Simulation summary

| formula | space group | functional | formation energy [eV atom⁻¹] |
|---|---|---|---|
| Co₂O₃ (cobaltic oxide) | No. 12 | r2SCAN+U+rVV10 | -0.9 |